First-principles data

Q: What does ωB97X-D3(BJ) give for the gas-phase protolysis Cu(hfac)(vtms) + N2H4 → Cu(NH2NH)(vtms) + Hhfac (Hhfac: hexafluoroacetylacetone (enol), hfac: hexafluoroacetylacetonate, vtms: vinyltrimethylsilane, SiC5H12)?
A: The Cu-N distance (new bond in the first product) is 1.81 Å, the Cu-N Mayer bond order (new bond in the first product) is 0.95, the Hirshfeld charge on the Cu in the first product is 0.40 e, the H-O distance (new bond in the second product) is 0.99 Å and the H-O Mayer bond order (new bond in the second product) is 0.88.